Simulation summary

DFT-LDA gives SbRh$_{3}$ (Pm-3m, cubic) (under biaxial strain of +2.4% in the (001) plane, other dimensions fixed) a softest optical mode frequency at q = 0 (negative if unstable) of 101.4 1/cm.
r2SCAN meta-GGA predicts that LuYSi$_{2}$O$_{7}$ (C2, monoclinic) has a softest optical mode frequency at q = 0 (negative if unstable) of 100.7 1/cm, a mean high-frequency relative permittivity of 3.083 and an isotropically averaged refractive index n(λ → ∞) of 1.756.
MACE-MPA-0 (machine-learned potential) predicts that IrAlS (Pmn21) has a softest optical mode frequency at q = 0 (negative if unstable) of 69.12 1/cm.
SevenNet-0 (machine-learned potential) gives CuFe2IO6 (R3) a softest optical mode frequency at q = 0 (negative if unstable) of 81.80 1/cm.